Calculated properties

| Compound | Case | Method | Remark | Result |
|---|---|---|---|---|
| *Mo(NH)(CO)2 → *Mo(NH)(CO) + *CO on β-Mo2N(001) (Mo/N-terminated) | - | RPBE//rev-vdW-DF2 | this method puts whole depositions too far uphill | reaction energy E_rxn, non-interacting separate adsorbates 0.12 eV |
| splitting of adsorbed CH3Cl into adsorbed CH3 and one chlorine adatom on the silicon-terminated (210) face of HfSi (axis lengths b < c < a) | - | optB88-vdW//rev-vdW-DF2 | not checked against measurements | reaction energy E_rxn, non-interacting separate adsorbates -1.33 eV |
| a-Si3N4 with 4.3 NH2/nm² and 4.3 NH/nm² | etch step (*N)3Si(NH2) + HF(g) + H2O(g) → (*N)2SiF(NH2) + *NH + H2O(g) (HF breaking the Si-N back bond, with H2O as the proton's relay), initial coordination shell of the reacting Si: 4 N at 1.72, 1.75, 1.77 and 1.77 Å, scissile bond 1.77 Å, supercell area 1.16 nm² | RPBE//r²SCAN+rVV10 | not checked against measurements; its edge-sharing tetrahedra may be unusually reactive; one patch of a glass that a learned potential made; one site of one small amorphous model; the surface is metastable, as it has a lower form | ΔE (separated reactants → separated products) -0.61 eV; final-state energy relative to the separated reactants (products still adsorbed) -0.67 eV; energy required to desorb the volatile reaction product 0.05 eV |
| dissociation of adsorbed AlH2(acac) into adsorbed AlH2 and adsorbed acac on Al/Co-terminated CoAl(110) | acac: acetylacetonate | optB88-vdW//rev-vdW-DF2 | this method puts whole depositions too far uphill | reaction energy E_rxn, non-interacting separate adsorbates 1.18 eV |